compound	symmetry	case	method	DOS within ~0.4 eV of E$_{F}$ [states/eV per atom]
Hf2 S8 Ta1 Zr1	C2/m	V$_\text{S}^{0}$ defect (next to 2 Hf and 1 Zr), 36 atoms per supercell	r2SCAN+D3(BJ)	0.371